At the r2SCANh level, Mg2CdZn2Se5 (Imm2) shows a net magnetic moment μ of 0.00 μ_B/atom. At the derived from a search for surface states (r2SCAN) level, wurtz-stannite Cu2CdSiSe4 shows a fraction of the bulk semilocal band gap retained at the surface of 100 %. According to r2SCAN, Y16RhHf15O56 (R-3m) has a crystallographic density D_x of 7.45 g/cm^3, an energy above the convex hull of competing phases of 37 meV per atom and a cohesive energy (E_coh) of 7.44 eV atom⁻¹. According to GIPAW in r2SCAN-L, on the structure from r2SCAN, Al4SiO8 (C2/m) (element: Si) has a mean ²⁹Si NMR shift of -179 ppm and a largest ²⁹Si chemical shielding anisotropy (CSA) span of 76 ppm. At the r2SCAN+rVV10, harmonic level, Cs2Ag2ZrTe4 (C222) shows a lowest zone-center optical phonon frequency from r2SCAN (imaginary modes shown as negative) of 39 1/cm, a highest Γ-point phonon frequency without LO-TO splitting (r2SCAN) of 230 1/cm, a r2SCAN frequency of the softest cell-doubling mode (imaginary shown as negative) of 23 1/cm, a frequency of the leading phonon instability in r²SCAN (negative, 0 if no mode is unstable) of 0 1/cm, a highest phonon frequency calculated with r2SCAN of 237 1/cm and a mean phonon wavenumber at the r²SCAN level of 94 1/cm. According to r2SCAN, ZrTi2Te (I-4) (remark: the magnetic order is undecided) has a net magnetic moment μ of 0.03 μ_B/atom. According to r2SCAN, a (211)-oriented Heusler CuAuZn2 surface has a surface energy γ of 1.11 J/m2. At the r2SCAN+rVV10 level, CaTl2 (P63/mmc) shows a formation enthalpy of -0.38 eV atom⁻¹. At the r2SCAN level, Sc3Pt2 (P-3m1) shows a bulk modulus of 117 GPa. At the RPBE level, a (103)-oriented FeCo3Al2 surface (P4/mmm) shows a surface energy γ of 2.03 J/m2. At the r2SCAN+rVV10 level, Ga4GeSb2Te (I-4) shows a weighted surface energy γ̄ (Wulff shape) of 0.74 J/m2, a degree of flatness of the equilibrium particle shape of 1, an elongation of the equilibrium crystal shape of 1.01, a sphericity of the Wulff shape of 0.94 and an E_form (5 nm NP) of -0.050 eV atom⁻¹. At the HSE06 level, BaTbAgS3 (C2/m) shows a crystallographic density D_x of 5.56 g/cm^3 and an energy above the convex hull of competing phases of 7 meV per atom. At the HSE06 level, SrTe2S (P-421m) shows a calculated minimum direct band gap of 1.15 eV and a calculated band gap with SOC of 0.77 eV. At the r2SCAN+rVV10 level, NbWS4 (Pmmn) shows a crystallographic density D_x of 5.95 g/cm^3, an energy above the convex hull of competing phases of 16 meV per atom, a cohesive energy (E_coh) of 5.63 eV atom⁻¹ and a total DOS at the Fermi energy of 0.37 per eV per atom. At the r2SCAN level, the (100) facet of titanium(III) oxyfluoride (TiOF) (P21/c) (remark: on (100), next to Ti) shows a DFT-r2SCAN reaction barrier for NH3 dissociation starting from the free molecule and clean surface of 0.45 eV, an activation barrier E_a for NH3(ads) dissociation calculated with the r2SCAN functional of 1.60 eV, an E_TS(NH3 dissociation, r²SCAN) of 0.454 eV and an E_ads(dissociated NH3, adjacent fragments, r2SCAN) of -0.50 eV. According to r2SCAN, a (001)-oriented MgSi16O32 surface (P2/m) has a surface energy γ of 0.73 J/m2. According to r2SCAN, Zr2CN (R-3m) has a crystallographic density D_x of 6.87 g/cm^3, an energy above the convex hull of competing phases of 32 meV per atom, a cohesive energy (E_coh) of 7.45 eV atom⁻¹ and a total DOS at the Fermi energy of 0.25 per eV per atom. According to r2SCAN, YCuS2 (P3m1) has a crystallographic density D_x of 4.44 g/cm^3, an energy above the convex hull of competing phases of 5 meV per atom and a cohesive energy (E_coh) of 5.08 eV atom⁻¹. At the PBEsol level, a (023)-oriented Y4CdS2 surface (Cmcm) shows a surface energy γ of 1.06 J/m2. At the r2SCAN level, Ca4B6O13 (I-43m) shows a calculated bandgap of 5.56 eV. At the r2SCAN+rVV10 level, Rb2InGe4As7 (Cm) shows a formation enthalpy of -0.30 eV atom⁻¹. According to r2SCAN, Ho3IrGe3 (C2/m) has a volume of 20.8 Å³ per atom. At the r2SCAN level, Zn16IrSi15O48 (P1) shows a G-modulus of 46 GPa and a Young's modulus (Y) of 116 GPa. According to r2SCAN, a (-341)-oriented Zn7In8SnP8S8 surface (P1) (remark: may be polar) has a surface energy γ of 0.64 J/m2. According to r2SCAN, ZrMn2 (P63/mmc) has a crystallographic density D_x of 6.70 g/cm^3, an energy above the convex hull of competing phases of -65 meV per atom, a cohesive energy (E_coh) of 4.22 eV atom⁻¹ and a total DOS at the Fermi energy of 0.49 per eV per atom. At the r2SCAN+rVV10 level, an argon interstitial in Zn3Te2Se (Cc) shows an Ar binding energy (one added atom) of -3.04 eV, a partial atomic volume of a single added Ar atom of 29.3 Å³ and a net cell magnetic moment change ΔM for one added Ar atom of 0.00 μ_B. At the an optimally tuned hybrid (PBE-based, with a spin-orbit correction) level, Cu2ZnSiTe4 (I-4) shows a calculated difference between the minimum direct gap and the fundamental gap with the optimally tuned hybrid functional of 0.23 eV. According to r2SCAN+rVV10, Na2Zn2S3 (C2/c) has a G-modulus of 23 GPa and a Young's modulus (Y) of 60 GPa. At the r2SCAN level, Mg3Ga3N5 (P-1) shows a G-modulus of 52 GPa and a Young's modulus (Y) of 126 GPa. At the r2SCAN level, Ta7W8Zn (P-43m) (spin-paired calculation) shows a volume of 16.6 Å³ per atom. At the r2SCAN+U level, GeV2O6 (P-1) shows a crystallographic density D_x of 4.83 g/cm^3 and an energy above the convex hull of competing phases of 62 meV per atom. At the r2SCAN, from the Fermi surface level, Co2FeAl (Fm-3m) shows a mean free-carrier plasma frequency ω_pl of 5.71 eV.